Q: What does r²SCAN give for the (001) surface of BaCu2S2 (I4/mmm) (ending in half a plane of Ba over S) (remark: The ionisation energy lies outside the usual range, so it may be wrong)?
A: The surface energy is 0.65 J/m².

Task: estimate the DD-RSH-CAM result for the O vacancy in tin oxide (Sn3O4) (P42/mbc) (8g site at (0.33, 0.83, 0.25)) (remark: further charges may be stable).
Answer: transition level above valence band (+2/+1) 0.91 eV, transition level below conduction band (+2/+1) 1.99 eV, transition level above valence band (+1/0) 1.05 eV, transition level below conduction band (+1/0) 1.86 eV, transition level above valence band (0/-1) 2.35 eV and transition level below conduction band (0/-1) 0.56 eV

Task: estimate the r2SCAN+rVV10 result for the (001) surface plane of beta-ReCl4 (top layer Cl, then Cl and Cl).
Answer: tensile surface stress averaged over directions 0.0 N/m

Task: estimate the r2SCAN+rVV10 with HSE06 band edges result for a Tl antisite on the Cu site in thallium copper tantalum sulfide (Tl3Cu3Ta2S8) (C2) (4c (0.13, 0.25, 0.68)) (remark: further charges may be stable).
Answer: transition level above valence band (+2/0) 0.36 eV and transition level below conduction band (+2/0) 2.26 eV

Task: estimate the r²SCAN result for the C-Zn pair (C_{O}–Zn_{Ga}) in beta-Ga2O3.
Answer: transition level above valence band (+3/0) 1.94 eV, transition level above valence band (0/-1) 2.23 eV and transition level above valence band (-1/-2) 3.04 eV

Task: estimate the r²SCAN result for the Nb-Sc pair (Nb_{Hf}–Sc_{Hf}) in monoclinic HfO2 (P21/c).
Answer: transition level above valence band (0/-1) 3.39 eV and transition level above valence band (-1/-2) 3.98 eV

Q: What does r2SCAN with HSE06 band edges give for F on O's site in rutile TiO2 (P42/mnm) (remark: further charges may be stable)?
A: The unpaired electrons (charge +1) is 0.00 and the unpaired electrons (charge 0) is 1.

Q: What does r²SCAN give for the neutral Zn vacancy in zinc beryllium sulfide (Zn4BeS5) (I-4m2) (Wyckoff 4e, x = 0, y = 0, z = 0.2, zinc-rich growth conditions)?
A: The unrelaxed formation energy is 4.69 eV and the change of net moment is 0.0 μB.

Task: estimate the r2SCAN with HSE06 band edges result for B-site Be in Sr2B5O9(OH)·H2O (P1) (site at 0.35 0.16 0.42, multiplicity 1, Wyckoff letter a) (remark: further charges may be stable).
Answer: transition level above valence band (0/-1) 1.41 eV and transition level below conduction band (0/-1) 5.55 eV

Task: estimate the r²SCAN result for a neutral Ga vacancy in Dy4PdGa12 (Im-3m) (site 12d at 0.25 0 0.5, Ga-rich).
Answer: unrelaxed formation energy 1.18 eV and change of net moment without 4f moments 0.0 μB

Task: estimate the r2SCAN with HSE06 band edges result for Be-site Li in mercury beryllium selenide (HgBeSe2) (I-42d) (at the defect's most favorable μ limit) (remark: further charges may be stable).
Answer: formation energy with Fermi level at valence band top (charge +3) 1.94 eV, formation energy with Fermi level at valence band top (charge +2) 1.31 eV, formation energy with Fermi level at valence band top (charge +1) 0.95 eV and formation energy with Fermi level at valence band top (charge -1) 1.11 eV

Q: What does r²SCAN give for the (21-1) surface plane of gadolinium yttrium oxide (Gd3Y13O24) (C2) (top layer 3 O, then 3 O, 3 O, 3 O and GdY5 and, on the other side, top layer 3 O, then 3 O, 3 O, 3 O and Gd2Y4)?
A: The mean surface energy is 1.05 J/m², the filled surface states above valence top is 0.45 eV, the empty surface states below conduction bottom is 0.44 eV and the mean tensile surface stress averaged over directions is 0.8 N/m.

Q: What does r²SCAN give for the (100) surface plane of Ni-Cu compound Ni3Cu (C2/m) (top layer NiCu, then 2 Ni and, on the other side, top layer 2 Ni, then NiCu)?
A: The mean surface energy is 1.98 J/m² and the mean tensile surface stress averaged over directions is 2.1 N/m.

Q: What does HSE06 give for the (001) surface plane of Al2SiTe (I-42d) (top layer half a layer of Al, then SiTe, from the bulk band edges)?
A: The ionization energy is 5.35 eV.

Q: What does HSE06 give for Y-site Ti in orthorhombic YF3 (remark: further charges may be stable)?
A: The zero phonon line (electron capture at charge +1) is 6.07 eV, the relaxation energy (electron capture at charge +1) is 1.92 eV, the mean phonon energy (electron capture at charge +1) is 58 meV, the lower bound on the Huang Rhys factor (electron capture at charge +1) is 33.0, the classical barrier to nonradiative capture (electron capture at charge +1) is 2.24 eV and the emission peak if radiative (electron capture at charge +1) is 4.14 eV.

Task: estimate the r2SCAN+rVV10 with HSE06 band edges result for O on As's site in AgIn2AsS2 (I-4m2) (in the growth that favours it most) (remark: further charges may be stable).
Answer: formation energy with Fermi level at valence band top (charge +1) 0.90 eV, formation energy with Fermi level at valence band top (charge 0) 1.64 eV and formation energy with Fermi level at valence band top (charge -1) 2.33 eV

Q: What does r²SCAN give for the (100) surface plane of ordered Sr2Mg0.5Zn0.5 (P4/mmm) (top layer half a layer of Sr2Mg, then Sr2Zn)?
A: The work function is 2.74 eV.

Task: estimate the r²SCAN result for Sn migration by the vacancy mechanism in BAs (F-43m) (zinc-blende, on B's site, paired with a vacancy of B, charge -2) (remark: The r2SCAN search in 216 sites also met a path whose top is at only about 3.6 eV).
Answer: migration barrier (in all three dimensions) 3.96 eV and top of the highest hop in which the guest moves 1.47 eV

Task: estimate the r2SCAN+U result for the (0001) surface of Al4V2O9 (P-3c1) (ending in Al over 3 O and Al, from the bulk band edges).
Answer: electron affinity 3.61 eV

Task: estimate the DD-RSH-CAM result for O-site C in barium tungsten oxide (Ba3W2O9) (R-3c) (36f site, fractional coordinates -0.0, 0.16, 0.09) (remark: further charges may be stable).
Answer: transition level above valence band (+4/+3) 3.54 eV, transition level below conduction band (+4/+3) 2.92 eV, transition level above valence band (+3/+2) 3.59 eV, transition level below conduction band (+3/+2) 2.87 eV, transition level above valence band (+2/+1) 3.70 eV and transition level below conduction band (+2/+1) 2.76 eV

Task: estimate the r2SCAN with HSE06 band edges result for Si-site B in sillimanite (Al2SiO5) (Pnma) (remark: further charges may be stable).
Answer: zero phonon line (electron capture at charge 0) 5.27 eV, relaxation energy (electron capture at charge 0) 0.98 eV, mean phonon energy (electron capture at charge 0) 94 meV, lower bound on the Huang Rhys factor (electron capture at charge 0) 10.4, classical barrier to nonradiative capture (electron capture at charge 0) 4.70 eV and emission peak if radiative (electron capture at charge 0) 4.29 eV

Task: estimate the r²SCAN result for the (100) surface plane of Hf-Ni-Pt compound HfNi2Pt (P4/mmm) (top layer HfNi, then NiPt).
Answer: work function 4.26 eV

Task: estimate the r²SCAN result for the (100) surface plane of copper molybdenum oxide (Cu2MoO5) (C2/m) (top layer 2 O, then Cu, from the bulk band edges).
Answer: ionization energy 6.19 eV

Task: estimate the r²SCAN result for the (010) surface plane of ZnAlON (Pmc21) (top layer O, then Al).
Answer: outer atoms move out from slab middle (O) -0.12 Å

Task: estimate the HSE06 result for the (102) surface plane of YZnAsO (P4/nmm) (top layer ZnO, then As, from the bulk band edges).
Answer: electron affinity 2.56 eV

Task: estimate the r²SCAN result for the (010) surface plane of Sr2P4O12·6H2O (P-1) (top layer 2 H, then H and O).
Answer: tensile surface stress averaged over directions 0.4 N/m

Q: What does r2SCAN with HSE06 band edges give for Bi-site Pb in Bi12SiO20 (I23) (remark: further charges may be stable)?
A: The transition level above valence band (+1/-1) is 0.89 eV and the transition level below conduction band (+1/-1) is 2.72 eV.

Q: What does r²SCAN give for the (10-11) surface plane of scandium titanium nitride (Sc3Ti5N8) (R-3m) (top layer half a layer of Sc2Ti2, then 4 N)?
A: The mean surface energy is 3.22 J/m² and the mean tensile surface stress averaged over directions is 0.0 N/m.

Task: estimate the r2SCAN+rVV10 result for the (100) surface plane of bismuth platinum telluride (BiPtTe) (P213) (top layer BiTe, then 2 Pt).
Answer: outer atoms move out from slab middle (Te) -0.01 Å and outer atoms move out from slab middle (Bi) 0.01 Å

Task: estimate the r²SCAN result for the neutral Ti vacancy in ordered Hf0.25Ti0.75O2 (P-1) (Wyckoff position 2i (0.23, 0.79, 0.52), Ti-rich limit).
Answer: change of net moment 0.0 μB

Task: estimate the r²SCAN result for the (001) surface plane of barium palladium silver antimonide (Ba2Pd4AgSb3) (P-4m2) (top layer Pd, then AgSb).
Answer: work function 4.55 eV

Q: What does HSE06 give for the (10-10) surface plane of 2H-AgGaO2 (top layer AgO2, then 2 Ga, from the bulk band edges)?
A: The ionization energy is 6.44 eV.